First-principles data

crystal & symmetry & case & functional & remark & result \\
\hline
CuSn2As3(010) surface & Cc & 12.4 Å film & GGA-PBEsol & - & specific surface energy 0.7 J/m2 \\
Ti2Ir2Co2ZnIn & P-4m2 & - & r²SCAN & - & electronic DOS in a window of about ±0.4 eV centered on the Fermi energy 0.403 states/eV per atom; spin polarization P close to the Fermi level 31.63 %; maximum local spin moment 1.249 μB \\
CsGaSe2 & C2 & neutral Cs vacancy (V_Cs), 32-atom cell & GGA-PBEsol & - & net μ_spin per cell 0.964 μB; maximum local spin moment 0.072 μB \\
Cr9Li2Si16 & P1 & far pair & LDA & doubtful: it includes the strain energy of another functional's geometry & energy change ΔE on forming the pair from isolated defects 0.465 eV \\
Li2CuAsS4 & I-42m & - & r²SCAN & - & a-axis length 5.266 Å; unit cell dimension c 11.09 Å \\
ordered Cd0.4Hg0.6Te & Cm & neutral Cd vacancy (V_Cd), 30-atom cell, from the pure elements & r²SCAN & doubtful & formation energy E_f 2.4 eV \\
ordered In0.5Ga0.5As0.75Sb0.25 & Fmm2 & substitutional Ge impurity at the Sb site (Ge_Sb), 1 in 4 & LDA & doubtful: it includes the strain energy of another functional's geometry & substitution energy E_sub 0.7 eV \\
InGa6P3As4 & R3m & neutral As-on-P antisite (As_P) (site 2 of 3), 42-atom cell, from the pure elements & HSE06 & doubtful: it includes the strain energy of another functional's geometry & formation energy E_f 0.2 eV \\